First-principles data

gaseous SiFBrI, name: bromofluoroiodosilyl radical by ωB97X-D3(BJ) -> interatomic distance d(Si-F) 1.597 angstrom, interatomic distance d(Si-Br) 2.204 angstrom, interatomic distance d(Si-I) 2.413 angstrom, angle between the Si–Br and Si–F bonds 107 °, angle between the Si–Br and Si–I bonds 111 °, angle between the Si–F and Si–I bonds 108 °
monoclinic ZrHfO4 (Pc), vacant oxygen site, polar orthorhombic phase, Hf and Zr in alternate (001) planes, charge +1, spin 1/2, on the O site with 1 Hf and 2 Zr at a mean 2.11 Å, about C1 symmetry, nucleus: Zr with 6 O at 2.01 to 2.25 Å, 3.94 Å from the atom with the most spin by DFT-HSE06 (remark: the isotropic part is numerically unsure by about 3 MHz; the isotropic part lacks core polarization) -> smallest-magnitude principal value of the ⁹¹Zr hyperfine tensor -18.6 MHz, ⁹¹Zr principal hyperfine coupling constant of intermediate magnitude -20.9 MHz, zirconium-91 principal hyperfine coupling (largest in magnitude) -45.0 MHz
dissociation of adsorbed Al(CH3)ClI into adsorbed AlClI and CH3 on the Al-terminated Al3Ta(110) surface by RPBE//rev-vdW-DF2 (remark: this method puts whole depositions too far uphill) -> reaction energy with each species adsorbed separately 0.45 eV
gaseous ScCl3(PH3), name: trichloro(phosphine)scandium by ωB97X-D3(BJ) -> energy of zero-point vibrations 0.847 eV, harmonic wavenumber of the lowest-frequency vibration 43 1/cm, highest ν_harm 2541 1/cm
S substituting for Si at the Σ3 (111)[1-10] symmetric tilt boundary in fluorite NiSi2, one impurity atom per 0.88 nm² by RPBE (remark: not checked against measurements) -> free-surface minus interface segregation energy per solute atom (Rice-Wang, negative = embrittling), with the most stable site on either fracture surface 0.07 eV
gaseous Ru(CO)3(N2), name: tricarbonyl(dinitrogen)ruthenium by ωB97X-D3(BJ) -> minimum Ru–C distance between central atom and ligand 1.871 angstrom, maximum Ru–C distance (central atom to ligand) 1.918 angstrom, center–ligand internuclear distance R(Ru–N) 2.071 angstrom, minimum C-Ru-C angle 89 °, maximum C–Ru–C valence angle 143 °, C-Ru-N bond angle (min.) 93 °
(2×2)-O_fcc/Ir(111) at θ_O = 0.25, C atom (in C10H10Co2O4; bonded to O and Co, and to Ir of the surface) of reacted dicobalt hexacarbonyl tert-butylacetylene (split into C10H10Co2O4 (on Ir), CO (on Ir and O) and CO2 (with O from the slab, with no bond to the surface)), adsorption density 0.98 nm⁻² by r2SCAN on r2SCAN+rVV10 geometries (remark: other products may be lower) -> ground-state Bader charge of C 0.83 e, Bader charge of C with the core hole (hole charge included) 0.12 e, increase in the adsorbate's Bader electron population with the core hole (an overestimate of the charge transfer) 1.07
the gas-phase dissociative electron attachment e⁻ + Si(NMe2)(OH) → Si(OH) + NMe2⁻ by PBE0-D3(BJ)//ωB97X-D3(BJ) (remark: not checked against measurements) -> thermochemical reaction threshold ΔE(0 K) 3.46 eV
wurtzite AlN doped with 16.7% B on the cation sites, film orientation (0001), +1% biaxial strain, Al40B8N48 simulation cell, one quasi-random structure by DFT (LDA) (remark: not checked against measurements) -> low-frequency dielectric constant for E ⊥ c, clamped cell 9.04, low-frequency dielectric constant for E ∥ c, clamped cell 10.31
amorphous-phase TiO2, one H2 molecule by transition-state theory on r2SCAN+rVV10 (remark: not checked against measurements; a learned potential made the glass; for the intact gas, which may also react with the glass; uncertain by an order of magnitude or more; a real film may be far more permeable; in some cells a lower path may be missing) -> log10 permeability in mol/(m s Pa) at 25 °C (dilute-gas limit, median of 5 cells) -40.3, log10 permeability in mol/(m s Pa) at 200 °C (dilute-gas limit, median of 5 cells) -30.4, log10 permeability in mol/(m s Pa) at 400 °C (dilute-gas limit, median of 5 cells) -25.5
gaseous CBrI⁻, doublet, anion of: bromoiodomethylene by ωB97X-D3(BJ) -> interatomic distance d(C-Br) 2.010 angstrom, interatomic distance d(C-I) 2.233 angstrom, angle between the C–Br and C–I bonds 105 °
a-SiO2 (4.1 OH/nm²), reaction AcOH → OAc* + H* (by O-H scission, opening one of the surface's Si-O bonds; AcOH = acetic acid), 1.45 nm² periodic slab model by optB88-vdW//r2SCAN+rVV10 (remark: not checked against measurements; one patch of a glass that a learned potential made; the slab has a lower form) -> energy change of reaction from isolated reactants to adsorbed products -0.83 eV
elementary step C2* → 2C* on the (111) facet of Ni by harmonic transition-state theory on optB88-vdW//rev-vdW-DF2 (remark: the same calculation in rev-vdW-DF2 missed its lab check on barriers) -> log10(k1/s⁻¹), forward step, T = 200 °C -2.6, log10(k1/s⁻¹), forward step, T = 300 °C 0.1, log10(k1/s⁻¹), forward step, T = 400 °C 2.0, log10 of the reverse rate constant in s⁻¹ at 300 °C, per site at unit coverages 3.6
bare W(110), MoF6 adsorbed on a full inhibitor layer of acetic acid (bound by AcOH → C2H3O2* + ½ H2; 7.4 per nm²), less one molecule per cell,, 1.48 nm² cell, gas at 10 Pa by transition-state theory on optB88-vdW//r2SCAN+rVV10 (remark: not checked against measurements; each molecule is taken to wait as the bound ion; the adsorbed precursor is ionized, so this holds only at about one per cell; with estimated vibrations) -> log10 θeq of the intact molecule at 400 °C, neglecting reactions 0.0
two-atom system of uncharged N and K in free space, lowest state identified, spin-unrestricted SCF by scalar-relativistic r2SCAN -> Nα − Nβ at R = 0.35 Å 0.00, Nα − Nβ at R = 0.4 Å 0.00, Nα − Nβ at R = 0.45 Å 0.00, Nα − Nβ at R = 0.5 Å 0.00, Nα − Nβ at R = 0.6 Å 0.00, Nα − Nβ at R = 0.7 Å 0.00
amorphous InGaZnO_x (In/Ga/Zn molar ratio 4/2/3), In atom (neighbours O at 2.15, 2.16, 2.16, 2.28 and 2.35 Å; H at 1.93 Å; nearest metal Ga at 3.14 Å; 1.93 Å from the defect) at an O vacancy holding two H (charge +2; as one H on metal and a hydroxyl; the missing O was bonded to 4 In; nearest metals In at 2.1 Å, In at 2.3 Å, In at 2.6 Å, In at 2.6 Å and In at 3.3 Å) by HSE06 ΔSCF on r2SCAN geometries (remark: not checked against measurements; a learned potential made the glass; without the cell's charged background, about 0.2 eV higher per unit of positive charge) -> In 3d core-level binding energy shift relative to the In average in the defect-free film 0.21 eV
MoF6 on unpassivated CoSi2(111), Si-Co-Si trilayer-terminated, molecular adsorption, coverage 0.91 nm⁻² by r2SCAN+rVV10 (remark: partly dissociated, with a bond stretched by over 18%; distant slab atoms move, so it may depend on the cell's size; at best metastable, as a reacted form is lower in r2SCAN+rVV10) -> deformation energy of the surface 0.61 eV, adsorbate preparation energy 4.49 eV, interaction energy of the deformed adsorbate and surface -8.02 eV, nonlocal vdW term of the adsorption energy -0.40 eV
cubic Si (Fd-3m), rhodium impurity on a silicon site at a pure-edge Lomer dislocation, Burgers vector 1/2⟨110⟩, line along ⟨110⟩, glide plane (001), core structure: 5/7 ring, one defect per 15.4 Å of line by HSE06 on r2SCAN geometries (remark: the same calculation in r2SCAN missed its lab check; the crystal between the cell's cores is strongly sheared) -> defect–dislocation binding energy at midgap EF, q = -1 at the core and q = +1 in the bulk, positive for attraction 0.96 eV, defect–dislocation binding energy for q = +1, positive for attraction 0.42 eV, defect–dislocation binding energy for q = 0, positive for attraction 0.72 eV, defect–dislocation binding energy for q = -1, positive for attraction 1.28 eV
baddeleyite-type HfO2, pair made of interstitial hydrogen and interstitial hydrogen, total magnetic moment 0 μB for q = 0 and 1 μB for q = -1 by DD-r2SCAN (remark: one charge is never the lowest (negative U); the host also self-traps holes; such values missed their lab check) -> vertical optical emission energy, defect to valence band, charge -1 before capture 4.38 eV
zinc-blende GaP (F-43m), P on Ga's site, charge +2, Td symmetry, local vibrational mode: the only one found about its light atoms, 3-fold degenerate by HSE06 at r2SCAN's lattice (remark: further local modes may be missing; may lie within the host's longitudinal optical band) -> harmonic mode frequency ω (64-site supercell, Brillouin zone sampled at one point) 437 1/cm
gaseous dichlorosilane (SiH2Cl2), Cl atom (bonded to Si; one of 2 alike), isolated molecular species by PBEsol ΔSCF on r2SCAN+rVV10 geometries -> Cl 2p3/2 photoelectron peak position on a vacuum-referenced binding-energy scale calibrated with one experimental line 206.45 eV, Cl 2p3/2 binding energy minus that of Cl bonded to H in gaseous HCl -0.94 eV
fluorinated β-Ga2O3(010) with 11.6×10¹⁴ F/cm², ligand transfer F* + GaCl3 → Cl* + GaFCl2, which hands Cl to a top Ga atom (originally bonded to 3 F and 2 O), in-plane supercell area: 1.37 nm2 by RPBE//r2SCAN+rVV10 (remark: r2SCAN+rVV10 missed its lab check on barriers; a higher saddle may lie on the way; a lower path may exist; the surface is metastable, as it has a lower form) -> E(TS) − E(adsorbed state) 0.81 eV, transition state energy with respect to the separated reactants 0.34 eV, ETS − E_products(ads) 0.47 eV
the reaction Al(N(CH3)2)3* + Ti(N(CH3)2)2Cl2* → Al(N(CH3)2)3Cl* + Ti(N(CH3)2)2Cl* on Al-terminated Al3Ti(110) by RPBE//rev-vdW-DF2 (remark: close to its periodic image, so may depend on the cell's size; a much lower path may exist) -> ETS − EIS, with the reactants adsorbed separately as the initial state 1.51 eV
the reaction C2H4* → CH2CH* + H* on Al/Co-terminated CoAl(110) by harmonic transition-state theory on RPBE//rev-vdW-DF2 -> log10(k1/s⁻¹), forward step, T = 200 °C 10.6, log10(k1/s⁻¹), forward step, T = 300 °C 11.1, log10(k1/s⁻¹), forward step, T = 400 °C 11.4, log10 of the reverse rate constant in s⁻¹ at 300 °C, per site at unit coverages 8.3, log₁₀ of the surface reaction probability per collision from the gas phase at 300 °C -0.9
bare Cu(111), surface Cu atom (bonded to 9 Cu, and to F of the adsorbate; level with the adsorbate-free surface's top heavy atom; one of 3 alike) beside reacted ClF (split into F (on Cu) and Cl (on Cu)), coverage 1.14 per nm² by r2SCAN ΔSCF on r2SCAN+rVV10 geometries (remark: its lab check passed, but had no case like this; other products may be lower) -> Cu 2p3/2 core-electron binding energy (CEBE) from EF on a scale anchored to one measured line 932.36 eV, Cu 2p3/2 relative binding energy (substrate line set to zero) -0.44 eV, Cu 2p3/2 core-level shift excluding final-state screening, relative to the same line of the substrate -0.53 eV, Cu 2p3/2 final-state shift vs. the substrate line 0.09 eV
wurtzite GaN with Sr on 16.7% of the cation sites and Ge on 16.7% of the cation sites, stress-free, one quasi-random Ga32Sr8Ge8N48 cell, single domain by r2SCAN+rVV10 (remark: linear only in small strains) -> clamped-ion component C33 of the elastic tensor 372 GPa
CHF3 adsorbed on clean Ge(100)-(2×2), primitive cell, buckled dimers, molecular adsorption, coverage 0.78 nm⁻² by RPBE-D3//r2SCAN+rVV10 (remark: the same calculation in r2SCAN+rVV10 missed its lab check) -> adsorption energy, negative when adsorption is favourable -0.15 eV
Cu in place of one Si atom 4.9 Å below the Ni/Si-terminated NiSi(111) surface, axes b < a < c by RPBE on rescaled rev-vdW-DF2 geometries (remark: the same calculation in rev-vdW-DF2 missed its lab check on pure metals) -> substitution energy of Cu for Si relative to bulk Cu and bulk Si 1.13 eV
polar o-phase HfO2 with Zr on 75% of cation sites, the dopants occupying neighbouring cation planes one after another, perpendicular to the Pca2_1 c axis, zero stress, Zr24Hf8O64 supercell, homogeneous polarization switching via the tetragonal phase by DFT-PBEsol (remark: not checked against measurements) -> energy barrier to polarisation reversal, ΔEb 49.5 meV per formula unit, ΔE between final and initial polarization states, E_final − E_initial, with dopants kept on their original sites 0.0 meV per formula unit, spontaneous polarisation along c, taken as half the switched charge 54.4 μC/cm2
pristine Mo(110), reaction FC6H4NH2 → C6H5FN* + H* (by N-H scission), 1.12 nm² periodic slab model by RPBE//r2SCAN+rVV10 (remark: not checked against measurements) -> energy change from isolated reactants to adsorbed products, surface annealed -1.34 eV
wurtzite GaN, pair made of a vacant nitrogen site and substitutional scandium on the gallium site, total magnetic moment 0 μB for q = +1 and 1 μB for q = 0 by DD-r2SCAN (remark: such values missed their lab check) -> vertical optical emission energy, conduction band to defect, charge +1 before capture 0.18 eV, vertical photoionisation energy for electron release from charge state 0 1.51 eV, vertical optical emission energy, defect to valence band, charge 0 before capture 2.18 eV, E_abs for hole photoemission to the valence band from q = +1 (vertical) 3.51 eV
thermal ALD of Rh on Rh(111) from Rh(Me-amd)(CO)2, then (CH3)2NNH2, doses: 10 Pa for 2 s then 100 Pa for 10 s, with 5 s purges, Me-amd: N,N'-dimethylacetamidinate by a mean-field microkinetic model on rev-vdW-DF2 (worse than guessing on published processes) (remark: this model missed its lab check; the model has no sink for the precursor's carbon, so any that stays limits growth; no growth of Rh, with solid C favoured; that may be false, as this functional puts deposition too far uphill; not yet steady) -> net number of Rh atoms deposited per unit area per cycle at 200 °C 0.0058 atoms/nm²